| Compound | Case | Method | Remark | ¹⁷O QCC (C_Q) [MHz] |
|---|---|---|---|---|
| a-InGaZnO4 at a low density of 5.53 g/cm³ | O atom (bonded to 1 In, 2 Ga and 1 Zn; 3.12 Å from the defect) at interstitial H (charge -1; as H on metal; nearest metals In at 1.9 Å, In at 2.0 Å, Zn at 2.2 Å, Ga at 3.2 Å and Zn at 3.3 Å) | LAK on r2SCAN geometries | such values missed their lab check; a learned potential made the glass; usually not the lowest form at this charge | 2.20 |